HSE06 (partly with r2SCAN force constants) + T-matrix and Boltzmann transport predicts that a Sn-on-Al substitution (SnAl) in sapphire (Al$_2$O$_3$) (charge state +1, free-carrier scattering neglected, defect concentration 1 × 10²⁰ cm⁻³) (remark: the same calculation in r2SCAN missed its lab check on dopants that give free carriers) has a mean phonon-defect scattering rate from the mass change alone (2 THz) of 1.2 ns⁻¹, a mean phonon-defect scattering rate from the mass change alone (3 THz) of 11 ns⁻¹, a mean phonon-defect scattering rate from the mass change alone (4 THz) of 99 ns⁻¹, a mean phonon-defect scattering rate from the mass change alone (6 THz) of 140 ns⁻¹, a mean phonon-defect scattering rate from the mass change alone (8 THz) of 76 ns⁻¹ and a mean phonon-defect scattering rate from the mass change alone (12 THz) of 41 ns⁻¹.
binary-encounter-Bethe (BEB) theory on Hartree-Fock orbitals with an ωB97M-V threshold gives gaseous SiH2Cl2 (name: dichlorosilane (DCS)) a peak total electron-impact ionization cross section of 9.60 Å².
r2SCAN-D4//PBE0-D3(BJ) predicts that the gas-phase reaction Si(NMe2)2(OH)2 → Si(NMe2)(OH)2 + NMe2 (remark: not checked against measurements) has a bond dissociation enthalpy at 298 K of 379.4 kJ/mol.
PBEsol on HSE06 geometries gives the Se–vacancy complex (SeSi–VSi) in diamond cubic Si [Fd$\bar{3}$m, No. 227] (charge state -1, total spin 1/2, point group approx. Cs) (remark: not a gapped ground state in this method; sensitive to the k-mesh) a net spin on all the Se atoms of 0.01 electrons and a net spin on all the Si atoms of 0.99 electrons.
DFT-r2SCAN predicts that Zr solute atom at the Σ9 (221) symmetric tilt grain boundary about the [1$\bar{1}$0] axis in body-centred cubic Mo (1 solute atom per 0.89 nm²) (remark: this method missed its lab check) has a segregation energy from a substitutional site in bulk Mo (negative if bound) (most stable site) of -1.49 eV.
r2SCAN+rVV10 predicts that tetrakis(tert-butoxo)hafnium adsorbed on a full inhibitor layer of butylphosphonic acid (bound by BuPO3H2 → PC4H10O3* + ½ H2; 5.4 per nm²) on pristine W(110) (1.48 nm² of surface per supercell) (remark: not checked against measurements) has a molecular adsorption energy (negative if bound) of -0.87 eV.
DD-RSH-CAM predicts that P on O's site in MgO [Fm-3m] has a distance from the P atom to its nearest neighbour, O (charge +5) of 1.56 Å, a displacement of the P atom from the lattice site (charge +5) of 1.66 Å, a distance from the P atom to its nearest neighbour, O (charge +3) of 1.66 Å, a displacement of the P atom from the lattice site (charge +3) of 1.57 Å, a distance from the P atom to its nearest neighbour, Mg (charge 0) of 2.31 Å and a displacement of the P atom from the lattice site (charge 0) of 0.00 Å.
DFT-HSE06 gives an adatom of H on free-standing monolayer WS2 (2H) under 2% biaxial compression (remark: not checked against measurements) a formation energy when neutral (from H2 gas) of 1.97 eV.
DFT-r2SCAN gives an O atom (bonded to 1 In, 2 Ga and 1 Zn; 2.13 Å from the defect) at interstitial H (charge -1; as H on metal; nearest metals In at 1.7 Å, In at 2.0 Å, Ga at 2.6 Å, Ga at 2.7 Å and Ga at 3.5 Å) in amorphous In-Ga-Zn oxide (In:Ga:Zn = 3:2:1) (remark: not checked against measurements; a learned potential made the glass; usually not the lowest form at this charge; without the cell's charged background, about 0.2 eV higher per unit of positive charge; with the core hole its sign may differ) an initial-state O 1s binding-energy shift (relative to its element's mean in the defect-free film) of 0.43 eV and an initial-state O 1s binding-energy shift (relative to the same atom without the defect) of -0.17 eV.
r2SCAN+rVV10 predicts that the removal of one surface atom as H2O(g) on initially bare rutile TiO2(110), after adsorbing 1.7 HF per nm² (1.15 nm² cell) (remark: not checked against measurements; a rebuilt layer, which a real surface needn't reach; an upper bound; sensitive to the slab's thickness) has a removal energy (at the easiest site found, with any ligands taken from the surface) of 1.33 eV.
DFT-PBEsol gives Si at the coincidence interface of Mo(110) with N-terminated TiN(111) (one solute atom per 0.98 nm², matched at 14:13 surface cells, rotated by 0.8°, TiN strained by 0.2% and -2.7%) (remark: not checked against measurements; an idealized interface, with no sites tried inside the TiN) a segregation energy from a substitutional site in bulk Mo (negative if bound) (most stable site) of -0.22 eV.
transition-state theory on PBEsol with r2SCAN+rVV10's prefactor gives a single Cu adatom on Ta(110) with Ge in a quarter of its top layer (remark: not checked against measurements; the clean slab's structure differs between functionals; the added element's arrangement is assumed; the prefactor is assumed, and may be tenfold off) a rate per path of exchange with a surface atom (25 °C) of 86000 s⁻¹, a rate per path of exchange with a surface atom (100 °C) of 2.9e+06 s⁻¹, a rate per path of exchange with a surface atom (250 °C) of 1.6e+08 s⁻¹ and a rate per path of exchange with a surface atom (400 °C) of 1.5e+09 s⁻¹.